DFT results

## clean GaP(110) surface, reaction GeH4(g) → GeH3* + H* (dissociative adsorption; GeH3 goes to the Ga atom and H to the P atom) at two bonded surface atoms (bare Ga and bare P), 1.25 nm² surface cell
r2SCAN+rVV10 results
remark: charges from the smooth valence density
net charge on the reacting P atom from Bader analysis of the transition state: -0.68 e
net charge on the reacting Ga atom from Bader analysis of the transition state: 0.77 e
net charge on the reacting Ge atom from Bader analysis of the transition state: 0.88 e
net charge on the reacting H atom from Bader analysis of the transition state: -0.15 e